Ga4Cu3Mg2 (No. 69) was studied in r2SCAN, where its permittivity at 633 nm (ε1) equals -23 and its permittivity at 633 nm (ε2) equals 37.

Zr3PtAl3 (Cmcm) was studied in r2SCAN, where its permittivity at 633 nm (ε1) equals -0.21 and its permittivity at 633 nm (ε2) equals 17.

PdLa4PTe2 (No. 10) was studied in r²SCAN+rVV10, where its permittivity at 633 nm (ε1) equals 7.6 and its permittivity at 633 nm (ε2) equals 4.6.

Within r2SCAN, InRhRuZr (No. 216) is found to have a permittivity at 633 nm (ε1) of 3.6 and a permittivity at 633 nm (ε2) of 19.

Within r2SCAN, Hf2Ni (I4/mcm) is found to have a permittivity at 633 nm (ε1) of -6.9 and a permittivity at 633 nm (ε2) of 20.

Within r2SCAN, Zr11Y (No. 191) is found to have a permittivity at 633 nm (ε1) of -4.0 and a permittivity at 633 nm (ε2) of 25.

Within r2SCAN, SmAsSe (No. 129) is found to have a permittivity at 633 nm (ε1) of -0.75 and a permittivity at 633 nm (ε2) of 4.2.

Rh4LaSr (No. 216) was studied in r2SCAN, where its permittivity at 633 nm (ε1) equals -13 and its permittivity at 633 nm (ε2) equals 18.

ZrHfCSe (No. 186) was studied in r2SCAN, where its permittivity at 633 nm (ε1) equals -1.9 and its permittivity at 633 nm (ε2) equals 12.

Au5AgSb6 (No. 12) was studied in r2SCAN, where its permittivity at 633 nm (ε1) equals -23 and its permittivity at 633 nm (ε2) equals 17.

Within r2SCAN, Ti4AsPN2 (No. 187) is found to have a permittivity at 633 nm (ε1) of 1.9 and a permittivity at 633 nm (ε2) of 23.

hafnium(IV) telluride (HfTe2) (No. 186) was studied in r²SCAN+rVV10, where its permittivity at 633 nm (ε1) equals -3.0 and its permittivity at 633 nm (ε2) equals 12.

V2TiB (No. 63) was studied in r2SCAN, where its permittivity at 633 nm (ε1) equals 3.6 and its permittivity at 633 nm (ε2) equals 26.

InCoSc2 (No. 123) was studied in r2SCAN, where its permittivity at 633 nm (ε1) equals 7.4 and its permittivity at 633 nm (ε2) equals 15.

Within r2SCAN, Ga4Zn3Ba2Ge (No. 115) is found to have a permittivity at 633 nm (ε1) of -2.4 and a permittivity at 633 nm (ε2) of 22.

Within r2SCAN, AlGa3Y3Ge2 (No. 189) is found to have a permittivity at 633 nm (ε1) of -1.8 and a permittivity at 633 nm (ε2) of 26.

Within r2SCAN, Zn2Rh4TiHf (No. 123) is found to have a permittivity at 633 nm (ε1) of -1.8 and a permittivity at 633 nm (ε2) of 18.

Sc3Y2Se6 (No. 12) was studied in r2SCAN, where its permittivity at 633 nm (ε1) equals 1.2 and its permittivity at 633 nm (ε2) equals 1.7.

Pd3HfSc2 (No. 65) was studied in r2SCAN, where its permittivity at 633 nm (ε1) equals -5.3 and its permittivity at 633 nm (ε2) equals 7.0.

Within r2SCAN, TiPt9Al2 (P4/mmm) is found to have a permittivity at 633 nm (ε1) of 12 and a permittivity at 633 nm (ε2) of 39.

Within r2SCAN, Y2ScPtGa3Ge2 (Amm2) is found to have a permittivity at 633 nm (ε1) of 6.8 and a permittivity at 633 nm (ε2) of 22.

Within r2SCAN, Zr4Ni7Ge6 (Im-3m) is found to have a permittivity at 633 nm (ε1) of 4.1 and a permittivity at 633 nm (ε2) of 21.

Within r2SCAN, Mg2Ni6B (Fm-3m) is found to have a permittivity at 633 nm (ε1) of -6.5 and a permittivity at 633 nm (ε2) of 17.

Cu2Co3Y (No. 191) was studied in r2SCAN, where its permittivity at 633 nm (ε1) equals -2.0 and its permittivity at 633 nm (ε2) equals 26.